DFT results

With r²SCAN, we obtain for Tl2CdPbBr6 (space group R3) (on the lattice of Tl2SrPbBr6) a lowest zone-center optical phonon frequency (negative if imaginary) of 21.90 cm^-1, a relative permittivity ε_r (electronic contribution, averaged over directions) of 4.077 and a static refractive index n(0) averaged over directions of 2.019.
Calculations on RbNa2P (space group R-3m) with DFT-LDA yield a lowest zone-center optical phonon frequency (negative if imaginary) of 67.03 cm^-1.